First-principles data

(Zr0.83Si0.17)O2 glass by r2SCAN+rVV10 (remark: a learned potential made the glass; this method failed its lab check; its conductivities tend to be low) → Allen–Feldman thermal conductivity κ_AF at T = 600 K 1.14 W/m-K
Al18.6Si18.6O57.7N5 glass by r2SCAN+rVV10 (remark: a learned potential made the glass; this method failed its lab check; its conductivities tend to be low) → Allen–Feldman thermal conductivity κ_AF at T = 600 K 1.36 W/m-K
carbon glass (mass density 3.079 g cm⁻³) by r2SCAN+rVV10 (remark: a learned potential made the glass) → harmonic specific heat at 100 K 0.0497 J/g·K, harmonic specific heat at 150 K 0.153 J/g·K, harmonic specific heat at 200 K 0.301 J/g·K, harmonic specific heat at 250 K 0.470 J/g·K, harmonic specific heat at 300 K 0.645 J/g·K, harmonic specific heat at 400 K 0.962 J/g·K
amorphous Hf50Y33Zr17 oxynitride with 22% N by r2SCAN+rVV10 (remark: a learned potential made the glass) → density d 7.60 g cm⁻³
amorphous Ti59La41 oxide by r2SCAN+rVV10 (remark: a learned potential made the glass) → volumetric mass density 5.022 g cm⁻³, Young's modulus 96.817 GPa, mean cationic coordination number ⟨CN⟩ 6.299, mean bond length ⟨d⟩ 2.210 angstrom, energy of formation ΔE_f -3.563 eV atom⁻¹
amorphous Zr77Al23 oxide by r2SCAN+rVV10 (remark: a learned potential made the glass; this method failed its lab check; its conductivities tend to be low) → Allen–Feldman thermal conductivity κ_AF at T = 100 K 0.487 W/m-K, Allen–Feldman thermal conductivity κ_AF at T = 150 K 0.708 W/m-K, Allen–Feldman thermal conductivity κ_AF at T = 200 K 0.867 W/m-K, Allen–Feldman thermal conductivity κ_AF at T = 250 K 0.980 W/m-K, Allen–Feldman thermal conductivity κ_AF at T = 400 K 1.16 W/m-K, Allen–Feldman thermal conductivity κ_AF at T = 500 K 1.21 W/m-K
Zn24.2In13.9Al6.7O55.2 glass by r2SCAN+rVV10 (remark: a learned potential made the glass; this method failed its lab check; its conductivities tend to be low) → Allen–Feldman thermal conductivity κ_AF at T = 100 K 0.431 W/m-K, Allen–Feldman thermal conductivity κ_AF at T = 150 K 0.556 W/m-K, Allen–Feldman thermal conductivity κ_AF at T = 200 K 0.641 W/m-K, Allen–Feldman thermal conductivity κ_AF at T = 250 K 0.699 W/m-K, Allen–Feldman thermal conductivity κ_AF at T = 400 K 0.787 W/m-K, Allen–Feldman thermal conductivity κ_AF at T = 500 K 0.813 W/m-K
indium-germanium-selenium glass (18 at.% In, 27 at.% Ge and 55 at.% Se) by DFT-r2SCAN (remark: a learned potential made the glass) → static dielectric constant ε_0 17.769